Computed values

crystal  case  functional  remark  result
O vacancy in the interfacial region of orthorhombic HfO2(100) on amorphous Al2O3  2.8 Å deep on the o-HfO2 side of interface 2, site bound to 4 Hf  hybrid DFT (HSE06)  one site in one model  net spin moment (charge state +2) 0.00 μB; shortest distance across the vacancy, Hf-Hf (charge state +2) 3.48 Å
V_O with added F near the a-ZrO2/a-Al2O3 interface  z = 0.1 Å into amorphous Al2O3, with z = 0 at interface 1  hybrid DFT (HSE06)  one site in one model  net spin moment (charge state 0) 1 μB; length of the F atom's shortest bond, to Al (charge state 0) 1.802 Å; intrinsic atomic orbital (IAO) charge of the F atom (charge state 0) -0.52 e; largest Hirshfeld spin of one atom, on Zr (charge state 0) 0.39 μB
an O vacancy near the interface of orthorhombic Hf0.5Zr0.5O2(100) on amorphous Al2O3  2.1 Å into the orthorhombic Hf0.5Zr0.5O2 from interface 1, at a site bonded to 2 Hf + 1 Zr  hybrid DFT (HSE06)  one site in one model  net spin moment (charge state +1) 1 μB; shortest distance across the vacancy, Zr-Hf (charge state +1) 3.68 Å; largest Hirshfeld spin of one atom, on Zr (charge state +1) 0.32 μB
Zn substituting for Hf near the a-HfO2/a-InGaZn4O7 interface  7-coordinated site (all O) in amorphous HfO2, 2.5 Å away from interface 1  hybrid DFT (HSE06)  one site in one model  net spin moment (charge state 0) 0.00 μB; length of the Zn atom's shortest bond, to O (charge state 0) 1.878 Å; intrinsic atomic orbital (IAO) charge of the Zn atom (charge state 0) 1.50 e
an O vacancy near the interface of amorphous Al2O3 on ZnO(11-20)  1.3 Å into the amorphous Al2O3 from interface 2, at a site bonded to 2 Al + 1 Zn  hybrid DFT (HSE06)  one site in one model  net spin moment (charge state 0) 0.00 μB; shortest distance across the vacancy, Al-Al (charge state 0) 2.71 Å
Hf on Si's site near the interface of monoclinic HfO2(001) on amorphous SiO2  4-coordinated site (all O) in amorphous SiO2, 0.9 Å away from interface 2  hybrid DFT (HSE06)  one site in one model  net spin moment (charge state 0) 0.00 μB; length of the Hf atom's shortest bond, to O (charge state 0) 1.927 Å; intrinsic atomic orbital (IAO) charge of the Hf atom (charge state 0) 1.58 e
V_O with added S near the a-La2O3/a-SiO2 interface  z = 1.8 Å into amorphous La2O3, with z = 0 at interface 1  hybrid DFT (HSE06)  one site in one model; the defect moves or rebonds away from this site; its depth differs with its charge  net spin moment (charge state 0) 0.00 μB; length of the S atom's shortest bond, to La (charge state 0) 2.976 Å; intrinsic atomic orbital (IAO) charge of the S atom (charge state 0) -0.66 e
vacant Ga site near the interface of pseudomorphic Al0.25Ga0.75N on GaN(0001)  1.6 Å into Al0.25Ga0.75N from interface 1, Ga-face (0001) GaN against Al0.25Ga0.75N, site bonded to 4 N  hybrid DFT (HSE06)  one site in one model  net spin moment (charge state -1) 2 μB; shortest distance across the vacancy, N-N (charge state -1) 3.48 Å; largest Hirshfeld spin of one atom, on N (charge state -1) 0.74 μB
O vacancy with added Cl near the SiO2/Si3N4 interface  z = 0.2 Å into amorphous Si3N4, with z = 0 at interface 1  hybrid DFT (HSE06)  one site in one model  net spin moment (charge state +1) 0.00 μB; length of the Cl atom's shortest bond, to Si (charge state +1) 2.178 Å; intrinsic atomic orbital (IAO) charge of the Cl atom (charge state +1) -0.10 e
O vacancy near the interface of nitrided SiO2 on 4H-SiC(11-20)  2-coordinated site (all Si) in amorphous SiO2, 0.6 Å away from interface 1  hybrid DFT (HSE06)  one site in one model  net spin moment (charge state +2) 0.00 μB; shortest distance across the vacancy, Si-Si (charge state +2) 3.81 Å
one F atom on a free-standing h-BN sheet, one layer thick, with a 21.8° tilt boundary of pentagonal and heptagonal rings containing B–B bonds  as landed from above on the face-asymmetric relaxed defect (upper side defined)  RPBE-D3(0) on r²SCAN+rVV10 geometries  -  net spin moment 1 μB
C_O + H near the interface of amorphous Al2O3 on amorphous InGaZn4O7  z = 0.3 Å into amorphous Al2O3, with z = 0 at interface 1  hybrid DFT (HSE06)  one site in one model  net spin moment (charge state -1) 0.00 μB
H_i near the interfaces of HfO2 with a SiO2 interlayer on Si(001)  within the amorphous SiO2 layer, 1.4 Å from its boundary with the upper (001) face of Si (interface 1), q = +1: bound to 2 Si, q = -1: bound to 1 Si  hybrid DFT (HSE06)  one site in one model; its rebonding leaves an atom further out short of a bond  net spin moment (charge state -1) 0.00 μB; length of the H atom's shortest bond, to Si (charge state -1) 1.497 Å; intrinsic atomic orbital (IAO) charge of the H atom (charge state -1) -0.19 e
C on O's site with added H near the interface of amorphous SiO2 on amorphous InGaZnO4  4.0 Å into the amorphous InGaZnO4 from interface 1  hybrid DFT (HSE06)  one site in one model; the passivant doesn't stay bonded at the defect; its depth differs with its charge  net spin moment (charge state +5) 0.00 μB
SiO2/Si(001) interface (model 3)  Si dangling bond (backed by three Si, a centre of the Pb family) with added CH3 near the interface, 0.9 angstroms inside the silicon from interface 1  hybrid DFT (HSE06)  one site in one model; its depth differs with its charge  net spin moment (charge state 0) 0.00 μB
a Ga dangling bond (backed by three N) with added S near the interface of SiO2 on the polar faces of GaN  0.7 Å into the GaN from interface 1, the Ga face, (0001), of GaN against SiO2  hybrid DFT (HSE06)  one site in one model; the passivant doesn't stay bonded at the defect; the defect moves or rebonds away from this site; its rebonding leaves an atom further out short of a bond; its depth differs with its charge  net spin moment (charge state +4) 1 μB; length of the S atom's shortest bond, to O (charge state +4) 1.541 Å; intrinsic atomic orbital (IAO) charge of the S atom (charge state +4) 1.70 e; largest Hirshfeld spin of one atom, on Ga (charge state +4) 0.44 μB